First-principles data

compound & symmetry & case & method & remark & surface energy [J m⁻²] \\
\hline
TeO2 & Pnma & (001) surface & DFT (r2SCAN) & - & 0.11 \\
Ga4Zr3O12 & P4/nbm & (310) surface & DFT (r2SCAN) & - & 1.26 \\
Mn2Co7Ge3 & I4/mmm & (101) surface & DFT (r2SCAN) & - & 2.15 \\
(001)-oriented dicobalt boride surface & I4/mcm & - & DFT (r2SCAN) & - & 2.79 \\
(110)-oriented Mn2GeN3 surface & Cmc2_1 & - & DFT (r2SCAN) & - & 1.50 \\
(0001)-oriented Li2NiPt3 surface & P-62m & - & DFT (r2SCAN) & - & 1.36 \\
(001)-oriented TlSb2I3 surface & C2/m & - & r2SCAN+rVV10 & - & 0.15 \\
(0001)-oriented Y2InBi3 surface & P-3m1 & - & DFT (r2SCAN) & - & 0.19 \\
Hg3V2O6 & P-1 & (10-2) surface & DFT (r2SCAN) & - & 0.33 \\
Tb2MnVO8 & I-4m2 & (100) surface & r2SCAN+rVV10 & - & 0.78 \\
(10-14)-oriented LaY5Te4 surface & R-3m & - & r2SCAN+rVV10 & - & 0.75 \\
(0001)-oriented YInTe2 surface & R-3m & - & r2SCAN+rVV10 & - & 0.27 \\
(010)-oriented lanthanum niobate surface & Cmc2_1 & - & DFT (r2SCAN) & - & 0.76 \\
(10-10)-oriented Ti4CAs3 surface & P6_3/mmc & - & DFT (r2SCAN) & - & 1.14 \\
Sc5As4S & Immm & (010) surface & DFT (r2SCAN) & - & 0.70 \\
(331)-oriented ErHg2In surface & Fm-3m & - & DFT (LDA) & - & 0.79 \\
(110)-oriented ScNb5C6 surface & P4/mmm & - & DFT (r2SCAN) & - & 1.50 \\
(111)-oriented calcium peroxide surface & C2/c & - & DFT (r2SCAN) & - & 0.75 \\
(111)-oriented rubidium molybdate surface & Fd-3m & - & DFT (r2SCAN) & - & 0.35 \\
(01-18)-oriented NbMo2C2 surface & R-3m & - & DFT (r2SCAN) & - & 2.05 \\
(210)-oriented iron dioxide surface & P4_2/mnm & - & DFT (r2SCAN) & - & 0.58 \\
(11-26)-oriented RbCu3Se2 surface & R-3m & - & r2SCAN+rVV10 & perhaps lowered by a distortion & 0.26 \\
(311)-oriented SnGe2N2 surface & Cmc2_1 & - & DFT (r2SCAN) & may be polar & 1.14 \\
(130)-oriented CsBaBiUO7 surface & Imma & - & DFT (r2SCAN) & may be polar & 0.79 \\
chalcopyrite ZnSnAs2 & I-42d & (211) surface & DFT (r2SCAN) & - & 0.69 \\
(021)-oriented PbSn3O8 surface & P2 & - & r2SCAN+rVV10 & - & 1.63 \\
(031)-oriented Li5AgIn4Al2Te12 surface & C2 & - & DFT (r2SCAN) & - & 0.36 \\
Mg2Ni3O8 & C2/m & (110) surface, no spin & r2SCAN+U & - & 1.79 \\
(101)-oriented NiAlSi surface & Ima2 & no spin & DFT (r2SCAN) & - & 1.36 \\
(331)-oriented pyrochlore thallium niobate surface & - & - & DFT (r2SCAN) & perhaps lowered by a distortion & 0.70 \\
(310)-oriented tin selenide surface & P2_13 & - & DFT (r2SCAN) & - & 0.21 \\
(310)-oriented MoRe2B6 surface & Cmcm & - & DFT (r2SCAN) & - & 3.26 \\